Calculated properties

Crystal & System & Theory & Remark & Electronic energy of reaction [eV] & Thermodynamic driving force as ΔG of reaction at 200 °C, each gas at 1 bar [eV] & Thermodynamic driving force as ΔG of reaction at 300 °C, each gas at 1 bar [eV] & Thermodynamic driving force as ΔG of reaction at 400 °C, each gas at 1 bar [eV] \\
\hline
reaction 3/2 ZrSi2(s) + Si2Cl6(g) → 5 Si(s) + 3/2 ZrCl4(g) & - & optB88-vdW//rev-vdW-DF2 & this method missed its lab check, putting depositions too far uphill & -1.55 & -2.00 & -2.09 & -2.18 \\
reaction Ru(acac)3(g) + BH3(g) → Ru(s) + BH2OC(CH3)(CHC(CH3)(O))(g) + 1/5 CHCCHCO(g) + 2.433 CH3CHCH2(g) + 19/10 CO2(g) & acac: acetylacetonate & RPBE//rev-vdW-DF2 & this method missed its lab check, putting depositions too far uphill & -2.34 & -5.26 & -5.84 & -6.41 \\
reaction Nb(CH3O)5(g) + 2 SiH2I2(g) → NbSi2(s) + 5 HCHO(g) + 5/2 H2(g) + 4 HI(g) & - & r2SCAN+rVV10//rev-vdW-DF2 & this method missed its lab check, putting depositions too far uphill & 10.87 & 4.46 & 3.37 & 2.28 \\
reaction Cu(acac)2(g) + [Al(N(CH3)2)3]2(g) → Cu(s) + 2 Al(N(CH3)2)2(acac)(g) + 2 CH3NCH2(g) + H2(g) & acac: acetylacetonate & r2SCAN+rVV10//rev-vdW-DF2 & this method missed its lab check, putting depositions too far uphill & 0.35 & -2.42 & -2.92 & -3.41 \\
the reaction Co(iPr-dad)2(g) + 2 SiCl4(g) + 2 H2(g) → CoSi2(s) + 6 C2H4(g) + 4 HCN(g) + 8 HCl(g) & iPr-dad: 1,4-diisopropyl-1,4-diazabutadiene & r2SCAN+rVV10//rev-vdW-DF2 & this method missed its lab check, putting depositions too far uphill & 17.20 & 6.04 & 3.97 & 1.92 \\
reaction HfCl₄(g) + 3 SiH₃CH₃(g) → HfSi(s) + 2 SiCl₂(g) + 3 H₂(g) + 3 CH₄(g) & - & RPBE//rev-vdW-DF2 & this method missed its lab check, putting depositions too far uphill & 2.84 & 0.62 & 0.17 & -0.28 \\
reaction Ir(hfac)(CO)2(g) + 5/4 N2H4(g) → Ir(s) + CF3CHO(g) + 2 HCN(g) + 3 CO(g) + 1/4 N2(g) + 3 HF(g) & hfac: hexafluoroacetylacetonate & optB88-vdW//rev-vdW-DF2 & this method missed its lab check, putting depositions too far uphill & 3.19 & -2.71 & -3.81 & -4.90 \\
reaction MoH2Cp2(g) + 13/2 H2(g) + NH3(g) → MoN(s) + 2 C2H2(g) + 6 CH4(g) & - & RPBE//rev-vdW-DF2 & this method missed its lab check, putting depositions too far uphill & -3.68 & -3.18 & -3.26 & -3.31 \\
the reaction Ni(CH2CHCH2)2(g) + 2 Si2H6(g) → NiSi2(s) + 2 SiH3CH2CHCH2(g) + 3 H2(g) & - & rev-vdW-DF2 & this method missed its lab check, putting depositions too far uphill & -2.89 & -3.97 & -4.19 & -4.40 \\
the reaction Ni(Me-amd)2(g) + 7 CH3CH(CH3)OH(g) → Ni(s) + 7 CH3C(CH3)O(g) + 2 N2(g) + 8 CH4(g) & Me-amd: N,N'-dimethylacetamidinate & RPBE//rev-vdW-DF2 & this method missed its lab check, putting depositions too far uphill & -4.75 & -12.35 & -13.71 & -15.06 \\
reaction 3 HfI4(g) + 9/2 N2H4(g) → Hf3N4(s) + 3/2 N2(g) + 2 NH3(g) + 12 HI(g) & - & r2SCAN+rVV10//rev-vdW-DF2 & this method missed its lab check, putting depositions too far uphill & 0.50 & -5.96 & -6.92 & -7.89 \\
the reaction Ni(EtCp)2(g) + 4 AlH3(N(CH3)3)(g) → NiAl3(s) + Al(EtCp)(g) + EtCpH(g) + 4 N(CH3)3(g) + 11/2 H2(g) & EtCpH: 1-ethylcyclopentadiene & optB88-vdW//rev-vdW-DF2 & this method missed its lab check, putting depositions too far uphill & -1.07 & -5.07 & -5.86 & -6.65 \\
the reaction 3/2 Mo2N(s) + MoCl5(g) → 5/2 MoCl2(s) + 3/2 MoN(s) & - & rev-vdW-DF2 & this method missed its lab check, putting depositions too far uphill & -3.12 & -1.80 & -1.54 & -1.28 \\
reaction Ni(iPr-amd)2(g) + Al(C2H5)3(g) → NiAl(s) + HiPr-amd(g) + CH3CHCH2(g) + CH3CCH(g) + CH3CN(g) + 3 C2H4(g) + 3 H2(g) + 1/2 N2(g) & HiPr-amd: N,N'-diisopropylacetamidine, iPr-amd: N,N'-diisopropylacetamidinate & RPBE//rev-vdW-DF2 & this method missed its lab check, putting depositions too far uphill & 3.06 & -4.04 & -5.30 & -6.55 \\
reaction CoCp2(g) + 2 SiHCl3(g) + H2(g) → CoSi(s) + SiCl4(g) + 2 CpH(g) + 2 HCl(g) & - & RPBE//rev-vdW-DF2 & this method missed its lab check, putting depositions too far uphill & -0.13 & -0.63 & -0.75 & -0.87 \\
reaction Ni(iPr-dad)2(g) + 1/2 Si2Cl6(g) + 3/2 H2(g) → NiSi(s) + 2 CH3C(CH2)NH2(g) + 2 CH2CNH(g) + 3 C2H4(g) + 3 HCl(g) & iPr-dad: 1,4-diisopropyl-1,4-diazabutadiene & rev-vdW-DF2 & this method missed its lab check, putting depositions too far uphill & 7.57 & 1.09 & -0.14 & -1.36 \\
reaction 1/11 Mo5Si3(s) + MoI4(g) → 16/11 MoI2(s) + 3/11 SiI4(g) & - & rev-vdW-DF2 & this method missed its lab check, putting depositions too far uphill & -2.13 & -1.23 & -1.05 & -0.87 \\
deposition reaction Pt(PF₃)₄ + 2 O₂ → Pt + 4 POF₃ (solid Pt, all other species gaseous) & - & r2SCAN+rVV10//rev-vdW-DF2 & this method missed its lab check, putting depositions too far uphill & -10.00 & -10.48 & -10.58 & -10.67 \\
reaction Ru(CO)5(g) + 3/2 AlH(CH3)2(g) → RuAl(s) + 1/2 Al(CH3)3(g) + 5 CO(g) + 3/2 CH4(g) & - & r2SCAN+rVV10//rev-vdW-DF2 & this method missed its lab check, putting depositions too far uphill & 0.38 & -2.35 & -2.90 & -3.44 \\
reaction 2 NiCp(NO)(g) + 5 [Al(CH3)2Cl]2(g) + 25/2 H2(g) → Ni2Al3(s) + 2 AlCp(g) + 5 Al(CH3)Cl2(g) + 15 CH4(g) + 2 NH3(g) + 2 H2O(g) & - & rev-vdW-DF2 & this method missed its lab check, putting depositions too far uphill & -10.76 & -13.25 & -14.11 & -14.91 \\
the reaction Ti(N(CH3)2)3Cp(g) + 11 AlH(CH3)2(g) → TiAl(s) + 10 Al(CH3)3(g) + 3 HCN(g) + 7/2 H2(g) & - & RPBE//rev-vdW-DF2 & this method missed its lab check, putting depositions too far uphill & -1.95 & -5.29 & -5.98 & -6.65 \\
reaction 8/3 Ti(CH3)Cl3(g) + 8/3 [Al(CH3)2Cl]2(g) → TiAl2(s) + 5/3 TiCl4(g) + 10/3 Al(CH3)Cl2(g) + 10 CH3(g) & - & optB88-vdW//rev-vdW-DF2 & this method missed its lab check, putting depositions too far uphill & 20.81 & 13.19 & 11.82 & 10.47 \\
reaction Zr(CH3O)(MeCp)2(CH3)(g) + 2 SiH4(g) → ZrSi2(s) + MeCpH(g) + cyclo[C(CH2)CHCHCHCH](g) + 1/2 C2H4(g) + HCHO(g) + 5 H2(g) & MeCpH: 1-methylcyclopentadiene & optB88-vdW//rev-vdW-DF2 & this method missed its lab check, putting depositions too far uphill & 4.59 & 0.71 & 0.01 & -0.69 \\
the reaction Co(acac)2(g) + CH3OH(g) → Co(s) + 4 C2H4(g) + 2 CO2(g) + HCHO(g) & acac: acetylacetonate & optB88-vdW//rev-vdW-DF2 & this method missed its lab check, putting depositions too far uphill & 3.16 & -0.95 & -1.72 & -2.48 \\
reaction Mo(C₆H₆)₂(g) + 2 SiH₃N(CH₃)₂(g) → MoSi₂(s) + 2 C₆H₆(g) + 2 CH₃NCH₂(g) + 4 H₂(g) & - & optB88-vdW//rev-vdW-DF2 & this method missed its lab check, putting depositions too far uphill & -0.01 & -3.46 & -4.08 & -4.71 \\
reaction ScCl3(g) + 7 SiHCl3(g) → ScSi(s) + 6 SiCl4(g) + 7/2 H2(g) & - & RPBE//rev-vdW-DF2 & this method missed its lab check, putting depositions too far uphill & 1.26 & 1.18 & 1.19 & 1.19 \\
the reaction 3 WOF4(g) + 1/2 chd(g) → W(s) + 2 WF6(g) + 3 CO(g) + 2 H2(g) & chd: 1,3-cyclohexadiene & r2SCAN+rVV10//rev-vdW-DF2 & this method missed its lab check, putting depositions too far uphill & 5.91 & 3.20 & 2.74 & 2.27 \\
the reaction 72/5 CuAl(s) + [Al(N(CH3)2)3]2(g) → 8/5 Cu9Al4(s) + Al4C3(s) + 6 AlN(s) + 9 CH4(g) & - & optB88-vdW//rev-vdW-DF2 & this method missed its lab check, putting depositions too far uphill & -19.13 & -24.52 & -25.45 & -26.38 \\
the reaction TiI4(g) + 3/2 (CH3)3CNH2(g) → TiN(s) + CH3C(CH2)CH3(g) + 1/2 CH3C(CH3)NH(g) + 1/2 CH3I(g) + 7/2 HI(g) & - & RPBE//rev-vdW-DF2 & this method missed its lab check, putting depositions too far uphill & 2.93 & 0.35 & -0.06 & -0.48 \\
reaction 13/3 Ni2Al3(s) + Ni(dmap)2(g) → 2/3 Al2O3(s) + 29/3 NiAl(s) + 2 AlN(s) + 4 C(s) + 6 CH4(g) & dmap: 1-dimethylamino-2-propoxide & rev-vdW-DF2 & this method missed its lab check, putting depositions too far uphill & -15.43 & -19.27 & -19.95 & -20.61 \\